## monoclinic tungsten(IV) oxide
r2SCAN+U results
formation energy: -1.98 eV per atom
experimental value: formation enthalpy -587 kJ/mol

## LaRhSe in F-43m
r2SCAN+rVV10 results
density: 7.80 g/cm³
energy above competing phases: 278 meV/atom
cohesive energy: 5.52 eV/atom

## perovskite barium zirconium trisulfide in Pnma, orthorhombic
DFT (r2SCAN) results
density: 4.29 g/cm³
energy above competing phases: -26 meV/atom
cohesive energy: 5.46 eV/atom

## RbNaTa2O6 in Amm2
DD-r2SCANH with spin-orbit coupling results
calculated band gap: 4.40 eV

## Na2MgSnS4 in P2/m
hybrid DFT (HSE06) results
calculated least direct gap: 1.88 eV

## barium hexagallate in P6_3mc, hexagonal
DFT (r2SCAN) results
static dielectric constant: 13.4

## Heusler Cu2ZnAl
isotropic Eliashberg theory in PBEsol results
superconducting temperature by isotropic Eliashberg theory: 0.0 K

## Hf6CoIn2 in P-62m, hexagonal
PBEsol with the coupling to phonons results
Sommerfeld coefficient γ: 55.66 mJ/(mol K²)

## SrCu2Al in R-3m, rhombohedral
DFT (r2SCAN) results
width of the hyperbolic range of photon energy: 0.16 eV
chroma C*: 9
lightness L*: 83
redness a*: -5
yellowness b*: 8
least plasma energy over polarisations: 2.80 eV

## neptunium hexaboride in Pm-3m, cubic
DFT (r2SCAN) results
largest atomic moment: 3.79 μB
magnetisation: 0.00 T
size of the spin polarisation at Fermi level: 0.0 %
lead of parallel spins over the best other order: -252 meV per magnetic atom

## RbMo3S3 in P63/m
DFT (r2SCAN) results
least plasma energy over polarisations: 0.02 eV
share of sunlight that a flat surface absorbs: 66 %
plasmonic quality −ε1/ε2 at 633 nm: 0.00
reflectance at 633 nm: 33 %
transmittance of daylight through a film 10 nm thick: 49 %
contrast of the reflectance between polarisations at 633 nm: 8 points

## YAlSi in I4_1md, tetragonal
DFT (r2SCAN) results
formation energy: -0.67 eV per atom